- monoclinic (P21/c) HfO2 with In on 3.12% of the cation sites and Ta on 3.12% of the cation sites, stress-free, one quasi-random Hf30InTaO64 cell: r2SCAN+rVV10 (remark: not checked against measurements) mean optical permittivity 4.61
- an O vacancy with added F near the interface of amorphous Al2O3 on amorphous InGaZn4O7, 0.2 Å into the amorphous InGaZn4O7 from interface 2: HISS (remark: one site in one model; includes a wider rearrangement of the stack; not checked against measurements) binding energy (positive if bound) relative to a free F atom (charge +1 before and after) 6.77 eV, binding energy (positive if bound) relative to a free F atom (Fermi level at the CBM of amorphous InGaZn4O7) 5.78 eV
- the gas-phase dissociation InHMeCl⁺ → InMeCl⁺ + H: ωB97M-V//ωB97X-D3(BJ) (remark: not checked against measurements) dissociation energy at 0 K 0.54 eV
- amorphous InGaZnO4, In atom (neighbours O at 2.03, 2.04, 2.05 and 2.09 Å; nearest metal Ga at 3.24 Å; 5.73 Å from the defect) at an O vacancy (charge +1; the missing O was bonded to 2 In, 1 Ga and 1 Zn; nearest metals In at 2.0 Å, Zn at 2.2 Å, Ga at 2.3 Å, In at 2.8 Å and Zn at 3.2 Å): HSE06 on r2SCAN geometries (remark: a learned potential made the glass; it may ionize in a larger cell; this form is never the stable one in HSE06) net s spin on the atom (in its PAW sphere) 0.002 electrons, net p spin on the atom (in its PAW sphere) 0.000 electrons, net d spin on the atom (in its PAW sphere) 0.000 electrons
- the aqueous cleavage of the Si-O bond of Si(OH)2F-OH by HF, 3 further explicit waters, etchant at 1 mol/L, associative path: B3LYP-D4/C-PCM (remark: this method missed its lab check) Gibbs energy rise at 25 °C (between the two points that set ωB97M-V's barrier) 39.5 kJ/mol
- hydroxylated α-Al2O3(0001), with 15.3 bridging OH per nm², reaction O-H* + O-Co(C5H5)* → (O)2Co* + CpH (later ligand exchange; following O-H* + CoCp2 → O-Co(C5H5)* + CpH; the grafted Co is bonded to one O and two OH of the surface), 1.37 nm² cell: r2SCAN+rVV10 (remark: the reference surface isn't in its lowest form; the surface rearranged as it relaxed) H-C distance at the transition state (a bond that the reaction forms) 1.30 Å, O-H distance at the transition state (a bond that the reaction breaks) 1.41 Å, Co-C distance at the transition state (a bond that the reaction breaks, shortest of 5) 2.14 Å, Co-C distance at the transition state (a bond that the reaction breaks, longest of 5) 3.22 Å, lower bound on the transition state's imaginary frequency 1062 cm-1
- C54 TiSi2(001) under a thin melt-quenched Al2O3 layer, layer of 51 atoms per nm², mean of 2 samples, 157 Å² surface cell, with a the shortest axis and c the longest: r²SCAN (remark: not checked against measurements; a learned potential made the layer; the bare face reconstructs in this cell) fraction of reflected electrons that keep their in-plane wavevector 0.53, fraction of electrons reflected into another band 0.38
- an isolated pair of neutral Si and Sb atoms, lowest electronic state found, relative to the separate atoms: scalar-relativistic ωB97M-V (remark: not checked against measurements; the basis may hold a barely bound electron too tightly) interaction energy (0.4 Å apart) 2495.6 eV
- aqueous half-reaction [Sn(OH)(H2O)5]³⁺ + 2 e⁻ ⇌ [Sn(OH)(H2O)3]⁺ + 2 H2O: LC-ωPBE-D3(BJ)/SMD//B3LYP-D4 with no outer waters and a literature proton hydration energy (remark: the same calculation in ωB97M-V/SMD missed its lab check; the method's mean absolute error on like measurements is 0.44 V) standard reduction potential vs SHE 0.77 V
- TS2 (Si(NH2)3-NHBH2 + HF, Si–N cleavage, SiBN cluster model, aq.), 3 further explicit waters, etchant at 1 mol/L, associative path; at this point: Si-O forms and 2 H transfers: B3LYP-D4/C-PCM Si-N distance (bond to the leaving group) 1.826 Å, magnitude of the imaginary frequency 1044 cm-1, Si-O distance (forming bond) 2.035 Å, angle between the forming bond and the bond to the leaving group 170 degrees
- bare Mo(110) surface, reaction AlMe2(OiPr) → AlMe(OiPr)* + Me* (AlMe2(OiPr) = isopropoxodimethylaluminium), 1.12 nm² surface unit cell: optB88-vdW//r2SCAN+rVV10 (remark: not checked against measurements) reaction energy (from the separated reactants to the adsorbed products, with the surface annealed) -2.96 eV
- non-crystalline In–Ga–Zn oxide with [In]:[Ga]:[Zn] = 1:3:2, O atom (bonded to 2 In, 1 Ga and 1 Zn; 3.69 Å from the defect) at interstitial H (charge -1; as a hydroxyl; nearest metals Zn at 2.6 Å, Ga at 2.6 Å, Ga at 2.7 Å, In at 3.3 Å and In at 3.3 Å): LAK on r2SCAN geometries (remark: such values missed their lab check; a learned potential made the glass; metals trap two of the electrons, and in HSE06 such forms are almost never as stable as charge +1) quadrupole coupling C_Q of ¹⁷O 3.17 MHz
- distorted form of the adsorbate-free c-TaN(100) surface, C atom (in C3H9Si; bonded to 3 H and Si; C-Si 1.89 Å; one of 2 alike) of reacted SiMe3Cl (split into C3H9Si (on Ta) and Cl (on Ta)), coverage = 0.65/nm2: RPBE ΔSCF on r2SCAN+rVV10 geometries (remark: its lab check passed, but had no case like this; the thin slab distorts; the surface is metastable, as it has a lower form; the slab is probably too thin, so it may be 0.4 eV off; other products may be lower) core-level C 1s binding energy (from the Fermi level, calibrated to one measured line) 284.15 eV
- fragmentation of a free V(SH) molecule into V⁺ + SH⁻ by inelastic electron scattering: B2GP-PLYP-D3(BJ)//ωB97X-D3(BJ) (remark: not checked against measurements) thermochemical threshold energy at 0 K 7.48 eV
- the reaction NH2* + O* → NH* + OH* on Al/Rh-terminated RhAl(110): rev-vdW-DF2 N-H distance in the transition state (breaking bond) 1.33 Å, H-O distance in the transition state (forming bond) 1.20 Å, magnitude of the transition state's imaginary frequency (rigid slab) 1220 cm-1, net Bader charge on the adsorbate in the transition state -1.82 e, zero-point correction to the forward barrier -0.14 eV
- Mo(CO)⁻ formation through loss of neutral NH3 in DEA to gaseous Mo(CO)(NH3): CCSD(T)//ωB97X-D3(BJ) (remark: not checked against measurements; a ground state's spin is unsure) thermochemical threshold energy at 0 K 0.15 eV
- symmetric Σ5 [001] tilt grain boundary on the (210) plane of CsCl-type NiAl containing Cl in place of Al, number of solute atoms per unit GB area = 1.36 nm⁻²: PBEsol (remark: not checked against measurements) segregation energy from the same sort of site in bulk NiAl (negative if bound) (most stable site) -1.83 eV
- gas-phase protolysis MoO2Br2 + CH3CH(CH3)OH → MoO2(CH3CH(CH3)O)Br + HBr: PBE0-D3(BJ)//ωB97X-D3(BJ) (remark: the same calculation in ωB97M-V missed its lab check on transition metals' reaction enthalpies) reaction enthalpy at 298 K 3.4 kJ/mol
- free-standing (011) slab of monoclinic (P21/c) ZrO2 with 8 cation layers, double-sided HCl adsorption, 1 per side per 38 Å² cell: r2SCAN on r2SCAN+rVV10 geometries (remark: not checked against measurements; sensitive to the arrangement of H) magnitude of the difference between its faces' vacuum levels 0.00 eV
- ZnS (space group F-43m), twin lamella three spacings thick on (111), both faces together, repeated every 56 Å: HSE06 on r2SCAN geometries (remark: not checked against measurements; a shift away from the gap comes only from the repetition) theoretical band gap narrowing -0.004 eV, valence band edge relative to the perfect crystal's 0.004 eV, conduction band edge relative to the perfect crystal's 0.009 eV
- pair of bare Ru(0001) and, as its reference, amorphous SiO2 with 4.1 OH/nm², initial uptake of tricarbonyl(trimethylenemethane)ruthenium after the inhibitor 3-hexyne (100 Pa; a full layer wherever it stays), partial pressure of the precursor: 10 Pa: transition-state theory on r2SCAN+rVV10 (no better than guessing on published processes) (remark: this method missed its lab check on sticking probabilities; first steps on ideal surfaces, not a film's selectivity; one patch of a glass that a learned potential made; the reference surface relaxed to a lower form; the slab has a lower form; this approach missed its lab check on selectivity; uptake on Ru(0001) is rough) log10 of the uptake rate on Ru(0001) over that on SiO2 (150 °C) -14.4
- B-Ta2O5, Si_O, Wyckoff position 4e, coordinated by 2 Ta at 1.91 Å on average: r²SCAN (remark: a lower state may be missing) unpaired electrons (charge +6) 0.0, unpaired electrons (charge +4) 0.0, unpaired electrons (charge +2) 0.0
- Rh (space group Fm-3m, No. 225), Pb_Rh at the (111) CTB: r²SCAN Bader charge of Pb (on the site nearest the fault plane) 0.59 e, distance from Pb to its nearest atom (on the site nearest the fault plane) 2.749 Å, Bader charge of Pb (far from the fault) 0.60 e, distance from Pb to its nearest atom (far from the fault) 2.747 Å, relaxation volume (far from the fault) 8.2 Å³
- α-quartz SiO2, Ag_i, spin state with total moment 1 μB for defect charge 0 and 0 μB for defect charge -1, metastable form of the defect at charge 0: DD-r2SCAN (remark: one charge is never the lowest (negative U)) mass-weighted displacement ΔQ between the charge states (0/-1) 2.59 amu^½ Å, largest displacement of an atom between the charge states (0/-1) 0.17 Å
- freestanding (101)-oriented Hf0.5Zr0.5O2 thin film 8 cation layers thick, cut from the ferroelectric orthorhombic Pca2_1 phase, polarization along the c axis, alternating Hf/Zr layers, coverage of 1 H2O per 37 Å² on each surface: r2SCAN+rVV10 (remark: not checked against measurements; it may have no barrier to the lower form; only metastable) mean bond length in cation layer 1 (counted from the polarization's positive face) 2.089 Å, mean bond length in cation layer 2 (counted from the polarization's positive face) 2.118 Å, mean bond length in cation layer 3 (counted from the polarization's positive face) 2.132 Å, mean bond length in cation layer 4 (counted from the polarization's positive face) 2.124 Å, mean bond length in cation layer 5 (counted from the polarization's positive face) 2.123 Å, mean bond length in cation layer 6 (counted from the polarization's positive face) 2.130 Å
- gas-phase oxidative addition of CH3OH to Ru(CO)3 to form RuH(CH3O)(CO)3: ωB97X-D3(BJ) O-H distance (broken bond, in the product) 2.97 Å, O-H Mayer bond order (broken bond, in the product) 0.00, Ru-O distance (new bond in the product) 1.95 Å, Ru-O Mayer bond order (new bond in the product) 0.73, Ru-H distance (new bond in the product) 1.56 Å, Ru-H Mayer bond order (new bond in the product) 0.91
- reactant-side complex (CH3CH2OH + Si(OCH3)(OSiH3)3 → CH3OH + Si(OSiH3)3(OCH2CH3), gas phase), singlet; second reactant: a molecular model of a methoxy group; surface modeled: silica: ωB97X-D3(BJ) H-O distance (bond that the reaction breaks) 0.97 Å, H-O Mayer bond order (bond that the reaction breaks) 0.94, Si-O distance (bond that the reaction breaks) 1.64 Å, Si-O Mayer bond order (bond that the reaction breaks) 1.15, H-O distance (bond that the reaction forms) 2.03 Å, H-O Mayer bond order (bond that the reaction forms) 0.04
- gas-phase dissociation AlCl2(OtBu)⁺ → AlCl(OtBu)⁺ (rearranged) + Cl: ωB97M-V//ωB97X-D3(BJ) (remark: not checked against measurements) dissociation energy at 0 K 2.32 eV
- isolated neutral Zn–Mo atom pair, ΔE = E_pair − ΣE_atom, lowest electronic state identified: scalar-relativistic CCSD(T) (remark: not checked against measurements) interaction energy (1.3 Å apart) 37.54 eV, interaction energy (1.4 Å apart) 25.25 eV, interaction energy (1.5 Å apart) 17.30 eV, interaction energy (1.6 Å apart) 11.79 eV, interaction energy (1.8 Å apart) 5.487 eV, interaction energy (2 Å apart) 2.248 eV
- gas-phase ion-pair formation e⁻ + SbH2(NEtMe) → SbH2⁻ + NEtMe⁺ (rearranged) + e⁻: ωB97M-V//ωB97X-D3(BJ) (remark: not checked against measurements) thermochemical threshold energy at 0 K 5.85 eV
- isolated neutral Pd–In atom pair, lowest state found, head-on (180° c.m. scattering), c.m. energies: scalar-relativistic PBE0 (remark: not checked against measurements) distance of closest approach (at 1000 eV) 0.708 Å, distance of closest approach (at 3000 eV) 0.512 Å
- ZB GaN containing 50% gadolinium (cation basis), unstressed, disorder represented by a single Ga24Gd24N48 quasirandom cell: LDA (remark: not checked against measurements) energy relative to the wurtzite phase 115.5 meV per formula unit